Calculated properties

| compound | space group | system | method | computed bandgap energy [eV] |
|---|---|---|---|---|
| orthorhombic LiHSe | Amm2 | - | HSE06 | 2.8 |
| hexagonal Ca2NI | P63/mmc | (10-10) biaxial strain, ε = +2% | r2SCAN | 2.7 |
| NbW3 | Immm | at 4 GPa | HSE06 | 0.0 |
| rhombohedral SrBi2S4 | R-3m | - | HSE06 | 1.8 |